PBEsol on r²SCAN geometries predicts that vacancy-mediated potassium diffusion in IrAl in Pm-3m (Ir-site substitutional–vacancy pair, vacancy also on the Ir site) (remark: not checked against measurements; an upper bound; activation energies built on it missed their lab check) has a migration barrier (in all three dimensions) of 4.60 eV and a top of the highest hop in which the guest moves (above the lowest guest-vacancy pair) of 1.01 eV.
PBE0-D3(BJ)/SMD//B3LYP-D4 with no outer waters and a literature proton hydration energy predicts that the deprotonation of aqueous [Ru(C2H8N2)2(H2O)2]³⁺ to give [Ru(C2H8N2)2(OH)(H2O)]²⁺ and H⁺ (ligand, in any protonation state: ethylenediamine) (remark: the same calculation in ωB97M-V/SMD missed its lab check; the method's mean absolute error on like measurements is 4.1 log units) has a pKa at 25 °C of 0.0.
r²SCAN gives a complex of a boron dopant on an aluminum site and a hafnium dopant on an aluminum site (B_Al–Hf_Al) in AlN (charge +1, C1 symmetry, local vibrational mode: the 2nd highest of 2, mostly of atoms other than the defect's B, in a phonon gap) a share of the mode's kinetic energy (on an N 1.68 Å from the defect's B) of 0.30, a share of the mode's kinetic energy (on an N 1.64 Å from the defect's B) of 0.12, a share of the mode's kinetic energy (on an N 1.67 Å from the defect's B) of 0.11 and a share of the mode's kinetic energy (on an N 1.70 Å from the defect's B) of 0.09.
PBEsol on HSE06 geometries gives nickel at an interstitial site (Ni_i) in α-Al2O3 in R-3c (charge -1, spin 1/2, about C1 symmetry, nucleus: Ni with 3 O at 1.97 to 2.22 Å and 4 Al at 2.18 to 2.28 Å, part of the defect and with the most spin) (remark: transition-metal guests' couplings missed their lab check; this charge is never the stable one) an isotropic ⁶¹Ni hyperfine coupling a of -659 MHz and an axial ⁶¹Ni hyperfine coupling b (A∥ = a + 2b) of -9.17 MHz.
G0W0@ωB97X-D3(BJ)//ωB97X-D3(BJ) gives gaseous Ru(allyl)Cl(CO)2 (name: (allyl)dicarbonylchlororuthenium) (remark: not checked against measurements) a binding energy of occupied level 13 (counted from the highest, with levels of like energy grouped) of 19.2 eV, a binding energy of occupied level 14 (counted from the highest, with levels of like energy grouped) of 19.6 eV, a binding energy of occupied level 15 (counted from the highest, with levels of like energy grouped) of 22.6 eV, a binding energy of occupied level 16 (counted from the highest, with levels of like energy grouped) of 23.1 eV, a binding energy of occupied level 17 (counted from the highest, with levels of like energy grouped) of 26.0 eV and a binding energy of occupied level 18 (counted from the highest, with levels of like energy grouped) of 35.0 eV.
rev-vdW-DF2//r²SCAN+rVV10 gives the reaction AsH3(g) → AsH2* + H* (dissociative adsorption; AsH2 goes to the In atom and H to the Sb atom) at two bonded surface atoms (bare In and bare Sb) on clean InSb(110) surface (cell cross-section 1.80 nm² parallel to the surface) (remark: not checked against measurements) an adsorption energy before reaction (negative if bound) of -0.43 eV, a reaction energy (from the separated reactants to the product) of -0.09 eV and a reaction energy (from the separated reactants to the product, at the best site found) of -0.35 eV.
rev-vdW-DF2 predicts that the reaction Ru(acac)(CO)2* → Ru(acac)(CO)* + CO* on Al/Ru-terminated RuAl(110) (acac: acetylacetonate) has a Ru-O distance in the transition state (breaking bond) of 2.69 Å, a magnitude of the transition state's imaginary frequency (rigid slab) of 171 cm-1, a net Bader charge on the adsorbate in the transition state of -2.14 e and a zero-point correction to the forward barrier of -0.04 eV.
r²SCAN predicts that ZrSi2 in Cmcm (C49 structure, axes c < a < b, in shear on (100) along [001], other stresses relaxed) (remark: not checked against measurements; in r2SCAN an instability sets in before the peak) has an engineering shear strain at the peak stress of 24.5 %.